Calculations on cobalt at the tin position in rutile tin dioxide [P4₂/mnm, tetragonal] (electrically neutral, paramagnetic with 1 unpaired e⁻) with hybrid DFT (HSE06) yield a Co-O bond length (2 nearest O atoms) of 1.91 Å, a Co–O stretching force constant for the 2 nearest O neighbors of 2.5 eV/Å², a distance from Co to each of its 3rd to 6th closest O neighbors of 1.93 Å and a Co–O stretching force constant for the 3rd to 6th nearest O atoms of 4.1 eV/Å².